At the rVV10 level, the Sb<sub>W</sub> defect (10-fold site) in NbWS<sub>3</sub>Te (Pmm2, #25) (1 out of 4) shows a density of states within about 0.4 eV of the Fermi level of 0.440 states/eV per atom.
According to DFT-PBEsol, the Co<sub>4</sub>NiCu<sub>2</sub>(11-20) surface (R-3m, #166) (3.7-Å-thick slab) has a work function of 4.5 eV.